DFT results

We ran r2SCAN+SOC on conduction electrons in K<sub>2</sub>GeF<sub>6</sub> (potassium fluorogermanate) (space group P-3m1, No. 164) and found that its thermoelectric power (TEP) at 600 K with doping of 1e+18 per cubic centimetre is -530 uV/K, its thermoelectric power (TEP) at 600 K with doping of 1e+19 per cubic centimetre is -333 uV/K, its thermoelectric power (TEP) at 600 K with doping of 1e+20 per cubic centimetre is -152 uV/K and its thermoelectric power (TEP) at 600 K with doping of 1e+21 per cubic centimetre is -41 uV/K.